First-principles data

Calculations on a pair made of a B dopant on a Si site and the H interstitial in beta-trisilicon tetranitride (charge -1, spin 1/2, about C1 symmetry, nucleus: N with 1 B at 1.62 Å and 2 Si at 1.73 Å, 2.35 Å from the atom with the most spin) with PBEsol on HSE06 geometries (remark: this charge is never the stable one) yield an isotropic hyperfine parameter A_iso of ¹⁴N of 5.26 MHz, a ¹⁴N dipolar HFCC A_dip (A∥ = A_iso + 2A_dip) of 4.34 MHz, a ¹⁴N nuclear quadrupole coupling constant of -2.15 MHz and a N↑ − N↓ in the atom's Voronoi cell of 0.076 electrons.